Calculated properties

rhombohedral NbCu$_{3}$Se$_{3}$Te (No. 160), S dopant on a Te site ($\mathrm{S_{Te}}$), site fraction 1/4 by SG4 => computed maximum bandgap in the neighbourhood of the Fermi energy 1.127 eV, computed highest occupied to lowest unoccupied eigenvalue gap 1.127 eV
K3Ta2BiO9 (P-3m1), W substituting for Ta, 1 in 4 by DD-RSH-CAM (remark: doubtful) => computed maximum bandgap in the neighbourhood of the Fermi energy 1.300 eV
rhombohedral TaScMg$_{2}$O$_{6}$ (No. 146), Zr dopant on a Sc site ($\mathrm{Zr_{Sc}}$), site fraction 1/4 by HISS (remark: doubtful: the cell isn't fully relaxed) => computed maximum bandgap in the neighbourhood of the Fermi energy 6.295 eV, computed highest occupied to lowest unoccupied eigenvalue gap 0.263 eV, total spin moment per cell 1 μB, largest local magnetic moment (spin contribution) 0.148 μB
monoclinic ordered Sc$_{0.5}$Ga$_{0.5}$N (No. 8), Sn dopant on a Ga site ($\mathrm{Sn_{Ga}}$) (site 2 of 2), site fraction 1/8 by hybrid DFT (HSE06) => computed maximum bandgap in the neighbourhood of the Fermi energy 2.655 eV, computed highest occupied to lowest unoccupied eigenvalue gap 0.000 eV
tetragonal ZnCdMg$_{2}$O$_{4}$ (No. 115), neutral Zn antisite on the Cd site ($\mathrm{Zn_{Cd}}$), 32-atom supercell by M06-SX => computed maximum bandgap in the neighbourhood of the Fermi energy 3.289 eV, computed highest occupied to lowest unoccupied eigenvalue gap 3.289 eV
chalcopyrite ZnGeP2 (I-42d), Bi substituting for Zn, 1 in 10 by hybrid DFT (HSE06) => computed maximum bandgap in the neighbourhood of the Fermi energy 1.241 eV, computed highest occupied to lowest unoccupied eigenvalue gap 0.000 eV [expt.: undoped ZnGeP2 (chalcopyrite, I-42d): band gap 2.2 eV (298 K)]
delafossite LaCuO2 (R-3m), Be substituting for Cu, 25% Be by AM05 => computed maximum bandgap in the neighbourhood of the Fermi energy 1.954 eV, computed highest occupied to lowest unoccupied eigenvalue gap 0.000 eV
rhombohedral HfSn$_{2}$SiO$_{6}$ (No. 146), neutral Hf vacancy ($\mathrm{V_{Hf}}$), 40-atom supercell by DD-r²SCANH (remark: doubtful: the moment doesn't fit the electron count, so bands are partly filled on this k-mesh) => computed maximum bandgap in the neighbourhood of the Fermi energy 2.632 eV, computed highest occupied to lowest unoccupied eigenvalue gap 0.000 eV, total spin moment per cell 0.750 μB, largest local magnetic moment (spin contribution) 0.186 μB
tetragonal Cu$_{2}$BaO$_{4}$ (No. 88), neutral O vacancy ($\mathrm{V_{O}}$), 28-atom supercell by DFT (r2SCAN) => computed maximum bandgap in the neighbourhood of the Fermi energy 0.335 eV, computed highest occupied to lowest unoccupied eigenvalue gap 0.180 eV
Ga3Al3N2P4 (Pm) by HSE12s => computed maximum bandgap in the neighbourhood of the Fermi energy 1.065 eV, computed highest occupied to lowest unoccupied eigenvalue gap 1.065 eV
LuBiO3 (Pnma), Ti substituting for Bi, 25% Ti by MN15 (remark: doubtful) => computed maximum bandgap in the neighbourhood of the Fermi energy 3.498 eV
In5P3AsSb (Cm), neutral P vacancy (site 2 of 3), 30-atom cell by hybrid DFT (HSE06) => computed maximum bandgap in the neighbourhood of the Fermi energy 0.311 eV, computed highest occupied to lowest unoccupied eigenvalue gap 0.000 eV
MgAg2SiTe4 (I-42m, #121), substitutional Au impurity at the Ag site (Au_{Ag}), 1-in-8 replacement by DFT-LDA => computed maximum bandgap in the neighbourhood of the Fermi energy 0.406 eV, computed highest occupied to lowest unoccupied eigenvalue gap 0.406 eV
thortveitite-type cobalt pyrophosphate, Zn dopant on a Co site ($\mathrm{Zn_{Co}}$), site fraction 1/6 by hybrid DFT (HSE06) => computed maximum bandgap in the neighbourhood of the Fermi energy 4.782 eV, computed highest occupied to lowest unoccupied eigenvalue gap 4.782 eV, total spin moment per cell 15 μB, largest local magnetic moment (spin contribution) 2.725 μB
tetragonal potassium niobate by DD-r²SCANH => computed maximum bandgap in the neighbourhood of the Fermi energy 3.509 eV, computed highest occupied to lowest unoccupied eigenvalue gap 3.509 eV
orthorhombic silica (No. 36) by TASK => computed maximum bandgap in the neighbourhood of the Fermi energy 8.554 eV, computed highest occupied to lowest unoccupied eigenvalue gap 8.554 eV [expt.: SiO2 (amorphous, fused silica): band gap 8.9 eV]